Ba12Ho7AlO24 (P2) by HSE06 -> density 6.85 g/cm^3, formation energy with respect to competing phases 71 meV per atom
PbS2 (I4/mcm, No. 140) by r2SCAN+rVV10 -> density 6.42 g/cm^3, formation energy with respect to competing phases 27 meV per atom, E_coh 3.51 eV/atom